Simulation summary

We ran r2SCAN on Ca$_{2}$NiPd$_{3}$Ge$_{4}$ (space group No. 115) and found that its bulk modulus is 100 GPa.
We ran r2SCAN+rVV10 on Cs$_{4}$Fe$_{2}$S$_{5}$ (space group No. 2) and found that its bulk modulus is 21 GPa.
We ran r2SCAN on Sr$_{2}$Pt$_{3}$In$_{4}$ (space group No. 189) and found that its bulk modulus is 79 GPa.
When Rh2InAl (space group P4/mmm) is calculated with r2SCAN, the bulk modulus is 189 GPa.